DFT results

BaSc2O4 in Cmcm, no. 63, S on the O site (S_O) (next to 3 Sc), 1 out of 24 / HSE06 / computed largest eigenvalue gap in the neighborhood of the Fermi level 3.312 eV / computed energy gap between occupied and unoccupied states 3.312 eV